Calculated properties

We ran r2SCAN+rVV10 on rev-vdW-DF2 geometries on an ordered monolayer of the thiol C11H24S (R-SH → RS* + ½ H2, R = undecyl) on pristine Co(0001) (3.81 molecules per nm², 1 per cell) (remark: not checked against measurements; uncertain by about 0.2 μB) and found that its change in the ferromagnetic slab's spin moment on coating is 0.1 μB per molecule.

We ran harmonic transition-state theory on RPBE//rev-vdW-DF2 on *CH₃NH₂ → *CH₃NH + *H over Ir(111) and found that its log10 of the forward rate constant in s⁻¹ (200 °C) is 1.7, its log10 of the forward rate constant in s⁻¹ (300 °C) is 3.7, its log10 of the forward rate constant in s⁻¹ (400 °C) is 5.1, its log10 of the backward rate constant in s⁻¹ (300 °C, per site at unit coverages) is 6.6 and its log10 of the reaction probability per collision from the gas (300 °C) is -7.5.

We ran RPBE//rev-vdW-DF2 on Al(EtCp)(CH3) adsorbed on Al/Ni-terminated NiAl(110) (remark: the same calculation in rev-vdW-DF2 missed its lab check) and found that its formation energy (against Al(s), CH4(g) and H2(g)) is 8.52 eV.

We ran GGA-PBEsol on antifluorite Ir₂P (remark: not checked against measurements; the lattice has imaginary phonons at 295 K in one or more functionals) and found that its product ρλ of resistivity and mean free path (constant mean free path) is 9.10 ×10⁻¹⁶ Ω m².

We ran HSE06 hybrid DFT on an O vacancy in a stack of monoclinic HfO₂(010) sandwiched between TiN(001) electrodes (2.2 Å from the electrode's outer plane at interface 2, at a site bonded to 4 Hf + 1 Ti, 9.4×10¹³ per cm²) (remark: one site in one model; only its sign was checked against measurements) and found that its shift of the electron barrier (positive if the effective work function rises) is 0.05 eV.

We ran B2GP-PLYP-D3(BJ)//ωB97X-D3(BJ) on the gas-phase dissociative electron attachment e⁻ + Hf(OtBu)3 → Hf(OtBu)2 + OtBu⁻ (remark: not checked against measurements) and found that its thermochemical threshold energy at 0 K is 3.22 eV.

When Ni substituting for Si at the metastable form of the coincidence interface of Si-terminated NiSi2(111) with O-terminated α-quartz SiO2(0001) (one antisite atom per 0.88 nm², matched at 7:4 surface cells, rotated by 19.1°, SiO2 strained by 2.4% and 2.4%) is calculated with GGA-PBEsol (remark: not checked against measurements; an idealized interface, with no sites tried inside the SiO2; the partner has distorted; the clean interface may be only metastable), the segregation energy from a substitutional site in bulk NiSi2 (negative if bound) (most stable site) is 0.86 eV.

When the reaction [C4H9S]* + Si2Cl6 → Cl* + [C4H9S]Si(SiCl3)Cl2 at a full inhibitor layer of butanethiol (bound by BuSH → C4H9S* + ½ H2; 6.1 per nm²) on bare Cu(111) surface (1.48 nm² cell, gas at 10 Pa) is calculated with transition-state theory on r2SCAN+rVV10 (remark: not checked against measurements; a surface atom is drawn up, over an unknown barrier; an inhibitor lifts off the surface, over an unknown barrier; from a constrained structure, not a true saddle; the final products' energy is unknown; with estimated vibrations), the log10 of the net rate per site in s⁻¹, ignoring competing reactions (250 °C) is -29.9, the log10 of the net rate per site in s⁻¹, ignoring competing reactions (400 °C) is -23.3 and the log10 of the net rate per site in s⁻¹, ignoring competing reactions (550 °C) is -19.0.

We ran r2SCAN + SOC + Boltzmann transport with a constant mean free path on Y₅Ge₃C (space group P6₃/mcm) (r2SCAN structure) (remark: the same calculation in r2SCAN missed its lab check; so anisotropic that a polycrystal's value can lie far from the mean) and found that its apparent carrier density from the size of the mean Hall coefficient at 295 K is 0.939 ×10²² cm⁻³ and its Hall mobility at 295 K per nm of mean free path is 2.10 cm²/(V s).

When the aqueous cleavage of the Ge-S bond of Ge(OH)3-SGeH3 (a cluster model of sulfur-passivated germanium) by acid hydrolysis with H3O⁺ (3 further explicit waters, etchant at 1 mol/L, an alternative to the lowest path found, associative path) is calculated with LC-ωPBE-D3(BJ)/SMD//B3LYP-D4 (remark: this method missed its lab check; probably too high, as the hydronium must stay beside the bond), the Gibbs energy barrier at 25 °C (largest rise from the reactants or any minimum reached first) is 104.5 kJ/mol.

We ran RPBE//rev-vdW-DF2 on the elementary step Al(CH₃)₃* → Al(CH₃)₂* + CH₃* on RhAl(110) with mixed Al/Rh termination (remark: this method puts whole depositions too far uphill) and found that its reaction energy (each species adsorbed separately) is -0.05 eV.

When an intermediate of the gas-phase ligand exchange ScCp2Cl + BH3 → ScHCp2 + BH2Cl (singlet, with both the old and the new bonds) is calculated with PW6B95-D3(BJ)//ωB97X-D3(BJ) (remark: not checked against measurements), the enthalpy at 298 K relative to the separated reactants is -117.2 kJ/mol.

We ran transition-state theory on optB88-vdW//r2SCAN+rVV10 on the reaction Ru(tmm)(CO)3 → Ru(tmm)(CO)2* + CO (Ru(tmm)(CO)3 = tricarbonyl(trimethylenemethane)ruthenium) at a full inhibitor layer of butylphosphonic acid (bound by BuPO3H2 + H* → PC4H10O3* + H2; 5.1 per nm²), less one molecule per cell, on H/Si(100)-(2×1) at one H per dimer atom (1.18 nm² cell, gas at 10 Pa) (remark: not checked against measurements; from a constrained structure, not a true saddle; with estimated vibrations) and found that its log10 of the rate constant of the reaction from the adsorbed state in s⁻¹ (250 °C) is -45.3.

When the point defect Gaᵢ in InGaZnO₄ (space group P2/m) (with its cations ordered, net spin 1 μB at charge +2 and 0 μB at charge +1, in a metastable form at charge +1) is calculated with DD-r2SCAN (remark: one charge is never the lowest (negative U); the same atoms are lower as another defect; such values missed their lab check), the vertical photoionization energy (electron release from charge +1) is 1.71 eV, the vertical emission energy if radiative (hole capture at charge +1) is 2.37 eV and the vertical photoionization energy (hole release from charge +2) is 4.08 eV.

When a Si atom (bonded to 3 O at 1.62 to 1.63 Å and 1 Si at 2.38 Å; 1.3 Å from the defect's centre; 6.0 Å into the amorphous SiO2 from the interface) at an O vacancy (charge 0; 5.1 Å into the amorphous SiO2 from the interface) in a stack of SiO₂-covered Si(111) is calculated with HSE06 ΔSCF (remark: atoms' shifts narrowly missed their lab check; one small model of the interface; the frozen core made Si's shifts 12% too large in test molecules), the core-level Si 2p binding-energy shift (relative to the same atom without the defect) is -0.61 eV.

We ran r2SCAN-D4/SMD//B3LYP-D4 on Ge–O bond cleavage in GeF₃-OGe(OH)₃ (a cluster model of GeO₂) by HF together with H₃O⁺ in aqueous solution (3 further explicit waters, etchant at 1 mol/L, its parts already together, associative path) (remark: this method missed its lab check; in ωB97M-V/SMD it lies below a neighboring minimum, so is no barrier from that side) and found that its Gibbs energy of the first transition state relative to the separated reactants (Ge-O forms, 25 °C) is 25.1 kJ/mol and its Gibbs energy of the third transition state relative to the separated reactants (H transfer, 25 °C) is -54.7 kJ/mol.